First-principles data

According to LAK on r²SCAN geometries, an In atom (bonded to 6 O; 3.32 Å from the defect) at an O vacancy with one H 4.4 Å away (charge +1; as H on metal; the missing O was bonded to 1 In and 2 Ga; the metals nearest to the vacant site are Ga at 2.1 Å, Ga at 2.5 Å, In at 2.7 Å, In at 3.1 Å and Ga at 3.2 Å) in a-In-Ga-O (cation ratio In:Ga = 2:1) (remark: such values missed their lab check, which had only other elements; a learned potential made the glass) has a ¹¹⁵In C_Q of -225 MHz.

At the r²SCAN level, an In atom (bonded to 6 O; 3.29 Å from the defect) at interstitial H (charge -1; as H on metal; nearest metals In at 1.9 Å, In at 2.0 Å, In at 2.8 Å, Zn at 3.0 Å and In at 3.2 Å) in a-In-Zn-O (cation ratio In:Zn = 5:1) (remark: such values missed their lab check, which had only other elements; a learned potential made the glass; usually not the lowest form at this charge; includes a lasting rearrangement of the glass) shows a ¹¹⁵In C_Q of -134 MHz and an asymmetry ηQ of the quadrupole coupling tensor of 0.86.

According to r²SCAN, an In atom (bonded to 6 O at 2.15 to 2.28 Å) in amorphous 3:1:1 indium-gallium-zinc oxide (quenched structure 5, no defects) (remark: such values missed their lab check, which had only other elements; a learned potential made the glass) has a ¹¹⁵In C_Q of -122 MHz and an asymmetry ηQ of the quadrupole coupling tensor of 0.77.

According to LAK on r²SCAN geometries, an In atom (with a share of the trapped electrons; neighbours O at 2.13, 2.18, 2.19, 2.28 and 2.36 Å; nearest metal In at 2.92 Å; 2.16 Å from the defect) at an O vacancy (charge 0; the missing O was bonded to 4 In; nearest metals In at 1.9 Å, In at 2.2 Å, In at 2.3 Å, In at 2.7 Å and In at 3.9 Å) in amorphous 4:1:1 indium-gallium-zinc oxide (remark: such values missed their lab check, which had only other elements; a learned potential made the glass) has a ¹¹⁵In C_Q of 206 MHz and an asymmetry ηQ of the quadrupole coupling tensor of 0.49.